CoCp(CO) adsorbed on Co/Si-terminated CoSi2(110)
functional: rev-vdW-DF2
shortest bond from adsorbate Co to surface Si: 2.29 Å
shortest bond from adsorbate Co to surface Co: 2.50 Å
shortest bond from adsorbate C to surface Co: 1.82 Å
longest Co-C bond length within the adsorbate: 2.10 Å
longest C-C bond length within the adsorbate: 1.44 Å
C-O bond length within the adsorbate: 1.18 Å

Co(Me-amd)2 adsorbed on Co/Si-terminated CoSi(100) precovered with 6.4 Cl per nm², 1.56 nm² cell, Me-amd: N,N'-dimethylacetamidinate
functional: rev-vdW-DF2
shortest bond from adsorbate Co to surface Si: 2.27 Å
shortest bond from adsorbate Co to surface Co: 2.43 Å
shortest bond from adsorbate N to surface Co: 1.94 Å
shortest bond from adsorbate N to surface Si: 1.87 Å
longest Co-N bond length within the adsorbate: 2.10 Å
longest C-N bond length within the adsorbate: 1.48 Å